{"formula": "Ir1 W3", "sg": "Pm-3n, cubic", "xc": "SOGGA", "calculated band-gap energy [eV]": 0.00, "experimental value": "Ir1 W3 (phase not stated): band gap = 0 eV (a metal, no gap)"}
{"formula": "Ga1 Ge1 Pt6", "sg": "I-42m, tetragonal", "case": "biaxially strained by +0.8% in the (001) plane", "xc": "HISS+SOC", "N(E) within ~0.2 eV of E_F [states/eV per atom]": 0.404}